Calculated properties

harmonic transition-state theory on RPBE//rev-vdW-DF2 run on the reaction MoCl4* → MoCl3* + Cl* on Si-terminated hexagonal MoSi2(10-11) (remark: the surface itself rearranges; the barrier may be too low, as DFT didn't follow the whole path) finished: log10 of the forward rate coefficient in s⁻¹ at 200 °C = 10.6, log10 of the forward rate coefficient in s⁻¹ at 300 °C = 10.9, log10 of the forward rate coefficient in s⁻¹ at 400 °C = 11.1, log10 of the reverse rate coefficient in s⁻¹ per surface site at 300 °C, for unit coverages of the reacting species = 3.9, log10 γ at 300 °C, γ = reaction probability per gas-surface collision = -1.2
r²SCAN+rVV10 run on clean molybdenum (110) surface, tricarbonyl(cycloheptatriene)molybdenum adsorbed on a full inhibitor layer of (dimethylamino)trimethylsilane (bound by SiMe3(NMe2) → SiC5H14N* + ½ H2; 2.0 per nm²), less one molecule per cell,, lateral cell area: 1.54 nm² (remark: the adsorbed molecule has taken so much charge that it has all but reacted) finished: shortest C–Mo distance between the molecule and the surface (C in the molecule, Mo in the surface) = 2.01 Å, height of the precursor Mo atom above the topmost heavy atom of the undisturbed layer = -2.5 Å, q_Bader of the adsorbed molecule = -3.45 e
rev-vdW-DF2 run on reaction Ir(MeCp)(cod)* + O* → Ir(cyclo[C(CH2)CHCHCHCH])(cod)* + OH* on Ir(111), cod: 1,5-cyclooctadiene finished: r(C···H) of the scissile bond in the transition structure = 1.34 Å, H···O distance in the TS geometry (bond making) = 1.29 Å, absolute value of the transition-state imaginary frequency, frozen slab = 1364 cm-1, net Bader charge of the adsorbate at the transition state = -0.36 e, ΔZPE‡ (forward) = -0.14 eV
r²SCAN-D4//ωB97X-D3(BJ) run on gas-phase dissociative ionization e⁻ + AlH2(NMe2) → AlH(NMe2)⁺ + H + 2 e⁻ (remark: not checked against measurements) finished: 0 K thermochemical threshold energy = 10.29 eV